r2SCAN meta-GGA predicts that Ta5Nb3Co8 [Cm, monoclinic] has an average distance between Ta and its 7 nearest neighbours of 2.570 Å and an average distance between Nb and its 7 nearest neighbours of 2.572 Å.